First-principles data

Compound, Symmetry, Case, Method, Remark, Result
orthorhombic WSnO4, "Cmmm, orthorhombic", -, optB88-vdW, -, average DOS within approximately ±0.4 eV of the Fermi level 0.487 states/eV per atom
monoclinic Zr4Sc2C3, "C2/m, monoclinic", -, optPBE-vdW, -, formation enthalpy -0.66 eV/atom
cubic FeIr7, "Fm-3m, cubic", -, HSE06, not the ground state; without LO-TO splitting, highest-frequency Γ mode without LO–TO splitting 216 cm⁻¹
tetragonal Sr2NaLaIr, "P4/mmm, tetragonal", with the lattice vectors of Sr2CaLaIr, HSE06, -, calculated E_gap 0.00 eV
tetragonal CaCu2AlS4, "I-42m, tetragonal", -, PBEsol, -, formation enthalpy -0.96 eV/atom
BaCaMg4Sb2Bi2, Cm, -, r2SCAN+D3(BJ), -, direction-averaged optical dielectric constant 9.742; directionally averaged long-wavelength refractive index 3.121
RbK4AuBi2, R-3m, -, WC, doubtful: it includes the strain energy of another functional's geometry, formation enthalpy -0.40 eV/atom
orthorhombic Ba2MgAu, "Amm2, orthorhombic", -, PBEsol, -, bulk resistivity at room temperature 54.0 uOhm cm
WIr2Cu, I4/mmm, -, PET-OMat-S (machine-learned potential), -, lowest zone-center optical phonon frequency (negative if imaginary) 119.0 cm⁻¹
orthorhombic LaNi2AsN, "Cmcm, orthorhombic", -, HSE06, -, average DOS within approximately ±0.4 eV of the Fermi level 0.403 states/eV per atom
rhombohedral TiAlO3, "R-3, rhombohedral", -, PBEsol+DMFT, -, largest lasting magnetic moment of any d shell in the paramagnetic regime 0.627 Bohr magnetons; maximum equal-time d-shell moment 1.361 Bohr magnetons; mass enhancement m*/m 2.166
Hf2VCN2, Cm, -, PBEsol, -, mean bond length between the Hf site and its 6 nearest neighbours 2.263 angstrom